Computed values

Within optB86b-vdW, a bilayer of WSiGeN4 (N-Ge-N-W-N-Si-N from the bottom) on WSiGeN4 (N-Si-N-W-N-Ge-N from the bottom) in AbBcBbA BaAcAaB stacking (sites lettered from the bottom, anions in capitals) (remark: not checked against measurements) is found to have a vertical separation between the closest atomic planes of neighboring layers of 2.814 Å, an ω_shear (rigid layers) of 18.0 cm-1 and a LB mode frequency (rigid-layer approximation) of 27.0 cm-1.